DFT results

At the r²SCAN level, an O atom (bonded to 2 In and 1 Ga; to 3 In and 1 Ga without the defect; 2.23 Å from the defect) at an O vacancy (charge +2; the missing O was bonded to 2 In and 1 Zn; nearest metals Zn at 2.0 Å, In at 2.1 Å, In at 2.3 Å, Zn at 2.7 Å and Zn at 3.1 Å) in amorphous InGaZnO4 (remark: not checked against measurements; a learned potential made the glass; without the cell's charged background, about 0.2 eV higher per unit of positive charge; with the core hole its sign may differ) shows an O 1s XPS binding energy shift (initial-state approximation) referenced to the mean of all O sites in the defect-free film of 0.44 eV and a defect-induced initial-state shift in the O 1s binding energy of the same atom of 0.38 eV.